DFT results

At the DFT (r2SCAN) level, an O atom (neighbours Zn at 2.01 Å (which has 4 O), In at 2.12 Å (5 O), In at 2.15 Å (5 O), In at 2.18 Å (5 O)) in amorphous oxide with a metal composition of In:Ga:Zn = 3:1:1 (defect-free quenched configuration #6) (remark: not checked against measurements; a learned potential made the glass) shows an initial-state O 1s binding-energy shift (relative to its element's mean in the defect-free film) of 0.39 eV. At the r²SCAN+rVV10 level, Cd adatom on free-standing O-doped 1H-WS2 monolayer (one upper-face S replaced by O) (adsorption site on approach from below) shows a Bader charge of Cd of 0.08 e, a Hirshfeld moment of Cd of 0.00 μB, a net spin moment of 0.0 μB and a shortest Cd-S distance of 3.45 Å. According to PBEsol on HSE06 geometries, the model's 2 O atoms bonded to two Al and one In in the amorphous Al2O3 in a stack of a-Al2O3-coated a-InGa3Zn2O8 (remark: atoms' shifts narrowly missed their lab check; one small model of the interface) has a mean initial-state O 1s binding-energy shift (relative to the mean line inside the amorphous Al2O3) of 0.21 eV, a lowest initial-state O 1s binding-energy shift (relative to the mean line inside the amorphous Al2O3) of 0.18 eV and a highest initial-state O 1s binding-energy shift (relative to the mean line inside the amorphous Al2O3) of 0.25 eV. According to B3LYP-D4/C-PCM with no outer waters, aqueous [Co(C2H6NO)(H2O)4]²⁺ (octahedral, singlet, ligand bound by 1 alcohol O and 1 amine N; ligand, in any protonation state: ethanolamine) has a bond length from Co to the ligand's alcohol O of 1.843 Å, a bond length from Co to the ligand's amine N of 1.923 Å, a shortest bond length from Co to water of 1.933 Å and a longest bond length from Co to water of 1.990 Å. At the r²SCAN on HSE06 geometries level, a Re dopant on a Sn site in tetragonal rutile stannic oxide (charge +2, spin 1/2, about D2h symmetry, nucleus: Re with 6 O at 1.89 to 1.94 Å, part of the defect and with the most spin) (remark: transition-metal guests' couplings missed their lab check; the orbital term is left out, and may be large) shows an axial ¹⁸⁷Re hyperfine coupling b (A∥ = a + 2b) of -211 MHz. At the DFT (r2SCAN) level, a single interstitial Ga atom in a-Ni60Nb40 (largest-void insertion with ionic relaxation, mean of the per-site values) (remark: not checked against measurements; a learned potential made the glass) shows a solution energy (against bulk Ga) of -0.11 eV and a solution energy at the easiest hop's saddle (against bulk Ga) of 1.08 eV. According to rev-vdW-DF2, an ordered monolayer of the phosphonic acid C6H6F9O3P (R-PO(OH)2 → RPO3H* + ½ H2, R = 1H,1H,2H,2H-perfluorohexyl) on pristine (111) facet of Al (molecular coverage 2.9 nm⁻², 1 per periodic cell) (remark: this kind of calculation missed its lab check) has a monolayer thickness (from the uncoated surface's top atom to the molecules', not counting H) of 9.6 Å. According to DFT (r2SCAN), vanadium (V, which isn't a vacancy) on Si's site next to interstitial C in 4H-SiC (P63mc) (4H polytype, charge 0, Cs symmetry, local vibrational mode: the 3rd highest of 3, mostly of atoms other than the defect's C, in a phonon gap) (remark: its lab check passed, but had no case like this) has a harmonic wavenumber of 665 cm-1, a harmonic wavenumber (¹³C in place of ¹²C at the defect's C) of 663 cm-1 and a harmonic wavenumber (¹³C in place of ¹²C at a C 1.35 Å from the defect's C) of 653 cm-1.